GeO2/Ge(001) interface, Ge dangling bond (backed by two Ge and one O) (charge 0; spin moment 1 μB; 0.8 Å into the Ge from the interface; nearest its centre are Ge at 0.0 Å, O at 1.8 Å and Ge at 2.5 Å) in a stack
functional: PBEsol on HSE06 geometries
remark: atoms' shifts narrowly missed their lab check; one small model of the interface
initial-state contribution to the defect-induced Ge 2p binding-energy shift ΔE_B, averaged over 2 atoms at a distance of 4.2 Å from the defect center: 0.00 eV